Calculations on NbSSe (space group P-6m2, hexagonal) (+0.5% uniaxial strain along [1-100]) with LDA (remark: doubtful: the differences between the cells may be largely numerical noise or rounding) yield a density of states within about 0.2 eV of the Fermi level of 0.886 states/eV per atom.
Calculations on NbMoN2 (space group P-6m2) (at 10 GPa) with PBEsol yield a density of states within about 0.2 eV of the Fermi level of 0.360 states/eV per atom.
With r2SCAN, we obtain for TiNbO4 (space group R-3m, rhombohedral) a density of states within about 0.2 eV of the Fermi level of 0.601 states/eV per atom, a spin polarisation near the Fermi level of 99.94 % and a largest spin moment on one atom of 0.599 μB.
Calculations on PdAgCuBi (space group P3m1) (on the lattice of PdAgCuIn) with PBEsol yield a density of states within about 0.2 eV of the Fermi level of 0.333 states/eV per atom, a Drude plasma energy (mean over directions) of 7.113 eV, a Drude plasma energy (in the basal plane) of 7.351 eV, a Drude plasma energy (along c) of 6.611 eV, a resistivity times mean free path, ρλ (mean over directions) of 9.678 10⁻¹⁶ Ω m² and a resistivity times mean free path, ρλ (in the basal plane) of 8.835 10⁻¹⁶ Ω m².
Calculations on VPtTe4 (space group P2/m, monoclinic) (-2% biaxial strain in the (001) plane) with LDA yield a density of states within about 0.2 eV of the Fermi level of 0.610 states/eV per atom, a spin polarisation near the Fermi level of 46.43 % and a largest spin moment on one atom of 1.569 μB.
With PBEsol, we obtain for BaNiS2 (space group P4/nmm, tetragonal) (-1% uniaxial strain along [001]) a density of states within about 0.2 eV of the Fermi level of 0.502 states/eV per atom.
With PBEsol, we obtain for LaYPt4Si4 (space group Cmmm) (+1% uniaxial strain along [100]) a density of states within about 0.2 eV of the Fermi level of 0.351 states/eV per atom, an energy relative to the unstrained cell of 0.259 meV/atom and a uniaxial stress, positive in tension of 0.690 GPa.
With PBE, we obtain for Ga2NAs (space group P3m1, trigonal) (+2.4% biaxial strain in the (0001) plane) a density of states within about 0.2 eV of the Fermi level of 0.133 states/eV per atom.
With PBE+D3(BJ), we obtain for HfPdSe2Te2 (space group Pm) a density of states within about 0.2 eV of the Fermi level of 0.330 states/eV per atom, a Drude plasma energy (mean over directions) of 2.180 eV and a resistivity times mean free path, ρλ (mean over directions) of 39.65 10⁻¹⁶ Ω m².
With MS2, we obtain for B2 HfCo (at 12 GPa) (remark: not the ground state; doubtful) a density of states within about 0.2 eV of the Fermi level of 0.476 states/eV per atom and a largest spin moment on one atom of 1.187 μB.
Calculations on PbGe (space group F-43m) with PBE yield a density of states within about 0.2 eV of the Fermi level of 0.144 states/eV per atom.
Calculations on CuCrNI (space group R3m) (at 2 GPa) with rev-vdW-DF2 (remark: not the ground state) yield a density of states within about 0.2 eV of the Fermi level of 0.564 states/eV per atom, a mean Fermi velocity of 2.375 10⁵ m/s, a spin polarisation near the Fermi level of 65.66 % and a largest spin moment on one atom of 2.959 μB.
With r2SCAN, we obtain for α-NiS (+2.4% biaxial strain in the (11-20) plane, other dimensions held) a density of states within about 0.2 eV of the Fermi level of 0.623 states/eV per atom.
Calculations on MnPtAs (space group F-43m) with PBEsol yield a density of states within about 0.2 eV of the Fermi level of 0.266 states/eV per atom, a mean Fermi velocity of 6.365 10⁵ m/s, a spin polarisation near the Fermi level of 89.46 %, a shear modulus (Hill average) of 18.40 GPa, a Young's modulus (Hill average) of 52.91 GPa and an elastic constant C11 of 154.5 GPa.
With LDA, we obtain for Zr2GaBiTe2 (space group P-4m2) (remark: doubtful) a density of states within about 0.2 eV of the Fermi level of 0.216 states/eV per atom.
With PBE, we obtain for CrFeB8 (space group P2/m, monoclinic) (-2.4% biaxial strain in the (001) plane) (remark: doubtful: the average over energy may be far from the value at the Fermi level itself, and can even change the other way) a density of states within about 0.2 eV of the Fermi level of 0.214 states/eV per atom.
Calculations on Mn4Sn2CN (space group P-3m1, trigonal) with SCAN yield a density of states within about 0.2 eV of the Fermi level of 0.589 states/eV per atom, a spin polarisation near the Fermi level of 18.94 % and a largest spin moment on one atom of 2.500 μB.
With PBEsol, we obtain for Au3Cd3AlAs (space group Pmm2, orthorhombic) (on the lattice of Pt3Cd3AlAs) a density of states within about 0.2 eV of the Fermi level of 0.280 states/eV per atom.
Calculations on Pt2Mo-type VNi2 (space group Immm, orthorhombic) with PBEsol yield a density of states within about 0.2 eV of the Fermi level of 0.852 states/eV per atom and a mean Fermi velocity of 3.502 10⁵ m/s.
Calculations on Ag3Al5 (space group P4/mmm) (+2% biaxial strain in the (001) plane) with r2SCAN yield a density of states within about 0.2 eV of the Fermi level of 0.328 states/eV per atom, an energy relative to the unstrained cell of 7.945 meV/atom and a mean in-plane stress, positive in tension of 3.491 GPa.
Calculations on SnMoSe4 (space group P-3m1) (on the lattice of SnMoS4) with rev-vdW-DF2 (remark: doubtful) yield a density of states within about 0.2 eV of the Fermi level of 0.224 states/eV per atom.
With SCAN, we obtain for Li3Zn2 (space group R-3m) a density of states within about 0.2 eV of the Fermi level of 0.326 states/eV per atom.
In the lab, Fe0.5Ni0.5 (alloy, Fm-3m) shows an ordered moment of 2.6 μB (for Fe, neutron diffraction and magnetometry). With LDA, we obtain for L10 FeNi (space group P4/mmm) a density of states within about 0.2 eV of the Fermi level of 0.666 states/eV per atom, a mean Fermi velocity of 4.457 10⁵ m/s, a spin polarisation near the Fermi level of -41.78 % and a largest spin moment on one atom of 2.548 μB.
With r2SCAN+rVV10, we obtain for a freestanding sheet of NbMoS3Se (+0.75% uniaxial strain along a shortest lattice vector) a density of states within about 0.2 eV of the Fermi level of 0.409 states/eV per atom.